DFT results

Within DFT-r2SCAN, Ca2Ir5Ga4 [Fmmm] is found to have a Ga quadrupolar coupling magnitude of 48.5 MHz and a highest Ga NQR frequency of 26.0 MHz.